First-principles data

According to rev-vdW-DF2, CH₂CHC(ads) on Ru(10-11) has a shortest adsorbate-to-substrate C–Ru bond distance of 2.07 angstrom, a longest intra-adsorbate C-C bond length of 1.46 angstrom and a largest C-H bond length inside the adsorbate of 1.13 angstrom.